First-principles data

When the decomposition of N<sub>2</sub>H<sub>4</sub>* into NH<sub>2</sub>NH* and H* over Rh(211) with MeCp preadsorbed at 1.7 × 10¹⁴ cm⁻² (1.78 nm² cell) is calculated with optB88-vdW//rev-vdW-DF2 (remark: not checked against measurements; the layer has a lower arrangement that the search missed), the reaction energy relative to isolated adsorbed species, without coadsorbate interactions is -0.45 eV. When the reaction Ir(C2H4)(acac)* → Ir(acac)* + C2H4* on Ir(100) (acac: acetylacetonate) is calculated with r²SCAN+rVV10//rev-vdW-DF2 (remark: this method puts whole depositions too far uphill), the reaction energy relative to isolated adsorbed species, without coadsorbate interactions is 0.01 eV. When the reaction Al(N(CH3)2)2(dmap)* → Al(N(CH3)2)(dmap)* + N(CH3)2* on Al-terminated NiAl(100) (dmap: 1-dimethylamino-2-propoxide) is calculated with RPBE//rev-vdW-DF2 (remark: this method puts whole depositions too far uphill), the reaction energy relative to isolated adsorbed species, without coadsorbate interactions is -0.56 eV. When the etch step F(g) → F (on its neighbour Si), with the surface's Si-Si parted (the first reaction of F• near the Si-Si chain bond of (*Si)(*SiF)2SiF) on Si(110) covered by 1 ML F (one per top Si atom) (1.25 nm² cell) is calculated with RPBE//r²SCAN+rVV10 (remark: not checked against measurements), the reaction energy from the separated reactants to the product is -3.20 eV. When the reaction Al-O + HCl → Al-Cl + H-O of one molecule with one Al-O bond in LaAlO<sub>3</sub> with an amorphous structure (lowest found in a search over such bonds) is calculated with r²SCAN on r²SCAN+rVV10 geometries (remark: the same calculation in r2SCAN+rVV10 missed its lab check on reaction energies; a learned potential made the glass; the search is unsure in glasses with a metal; the attacked bond doesn't fully break), the energy of the product minus that of the free molecule plus the empty glass is -1.14 eV. When the reaction SiH2Cl* → SiHCl* + H* (decomposition of an adsorbed fragment; the group's H moves to a surface Ge atom that is three or more bonds from its site, and its Si atom bonds to a surface Ge atom that is two bonds from its site) at the two atoms of one dimer (Ge-SiH2Cl and Ge-Cl) on otherwise adsorbate-free Ge(001)-2×1 at −1.5% in-plane strain (2.48 nm² cell) is calculated with r²SCAN+rVV10 (remark: not checked against measurements; a state with two lone dangling bonds may have a lower, spin-polarized form; other bonds change too; the reference surface relaxed to a lower form; the surface rearranged as it relaxed), the reaction energy (negative = exothermic) is 0.31 eV. When the reaction O-Si(NCO)3* + NH3 → O-Si(NCO)2(NH2)* + HNCO (co-reactant's ligand exchange; following O-H* + Si(NCO)4 → O-Si(NCO)3* + HNCO; the grafted Si is bonded to one O of the surface) on OH-terminated α-cristobalite SiO<sub>2</sub>(101) with 4.9 OH nm⁻² as single silanols (1.63 nm² cell) is calculated with RPBE//r²SCAN+rVV10 (remark: not checked against measurements; other bonds change too; the reference surface relaxed to a lower form), the reaction energy after byproduct desorption, relative to the separated reactants is 0.20 eV, the reaction energy from isolated reactants to adsorbed products (before desorption) is 0.01 eV and the desorption energy of the gaseous byproduct is 0.19 eV. We ran r²SCAN+rVV10//rev-vdW-DF2 on the surface dissociation step Al(C<sub>2</sub>H<sub>5</sub>)<sub>2</sub>Cl* + * → Al(C<sub>2</sub>H<sub>5</sub>)<sub>2</sub>* + Cl* on Al/Ru-terminated RuAl(110) (remark: this method puts whole depositions too far uphill; the slab's lower magnetic state isn't used) and found that its reaction energy relative to isolated adsorbed species, without coadsorbate interactions is 0.16 eV. We ran r²SCAN+rVV10//rev-vdW-DF2 on the reaction Ti(N(CH3)2)2Cl2* + SiH3* → Ti(N(CH3)2)2Cl* + SiH3Cl* on Si/Ti-terminated Ti5Si3(0001) (remark: this method puts whole depositions too far uphill; run without spin, with rev-vdW-DF2's change with spin added; the program warned about an electronic state) and found that its reaction energy relative to isolated adsorbed species, without coadsorbate interactions is 0.21 eV. When the reaction Al(Me-amd)(C2H5)2* → Al(Me-amd)(C2H5)* + C2H5* on Al/Cu-terminated η2-CuAl(001) (axes b < c < a) (Me-amd: N,N'-dimethylacetamidinate) is calculated with optB88-vdW//rev-vdW-DF2 (remark: this method puts whole depositions too far uphill), the reaction energy relative to isolated adsorbed species, without coadsorbate interactions is -0.97 eV. When the reaction ZrBr4* + H* → ZrBr3* + HBr* on Al-terminated D023-ZrAl3(110) is calculated with optB88-vdW//rev-vdW-DF2 (remark: this method puts whole depositions too far uphill), the reaction energy relative to isolated adsorbed species, without coadsorbate interactions is 2.27 eV. When the reaction MoCp(NO)* → Mo(Cp)* + NO* on Mo(111) is calculated with r²SCAN+rVV10//rev-vdW-DF2 (remark: this method puts whole depositions too far uphill), the reaction energy relative to isolated adsorbed species, without coadsorbate interactions is -0.69 eV.